Computed values

Task: estimate the r²SCAN+rVV10 result for Zn-Ti co-doped h-BN-like AlN (16.7% Zn, 16.7% Ti of cation sites), constrained to be planar (in-plane lattice fixed to that of wurtzite (0001) at +2% biaxial strain, one Al₃₂Zn₈Ti₈N₄₈ special quasirandom structure).
Answer: effective coordination number around N 3.9 and mean bond length around N 1.901 angstrom